Calculated properties

| compound | case | theory | remark | log10(r_net / s⁻¹) per site at 150 °C, competing reactions neglected | log10(r_net / s⁻¹) per site at 250 °C, competing reactions neglected | log10(r_net / s⁻¹) per site at 350 °C, competing reactions neglected |
|---|---|---|---|---|---|---|
| a-SiO2 with a surface OH coverage of 4.1 per nm² | reaction O-H* + HfCp(NMe2)3 → O-Hf(C5H5)(NMe2)2* + HNMe2 (HfCp(NMe2)3 = (cyclopentadienyl)tris(dimethylamido)hafnium) at a full inhibitor layer of butanoic acid (bound by nPrCOOH + OH* → C4H7O2* + H2O; 3.4 per nm²), 1.45 nm² cell, gas at 10 Pa | transition-state theory on rev-vdW-DF2//r2SCAN+rVV10 | not checked against measurements; from a constrained structure, not a true saddle; one patch of a glass that a learned potential made; the separated products may be too high; the slab has a lower form; with estimated vibrations | -13.5 | -11.9 | -10.8 |